{"formula": "AuNb4GeC2", "sg": "P-6m2", "xc": "r2SCAN meta-GGA", "reflectivity at 450 nm [%]": 48, "reflectivity at 550 nm [%]": 47, "reflectivity at 633 nm [%]": 55, "reflectivity at 650 nm [%]": 55}
{"formula": "Ir6TaZr", "sg": "P4/mmm", "xc": "r2SCAN meta-GGA", "minimum Ir–Ir interatomic distance [Å]": 2.72, "minimum Ta–Ir interatomic distance [Å]": 2.75, "minimum Zr–Ir interatomic distance [Å]": 2.78}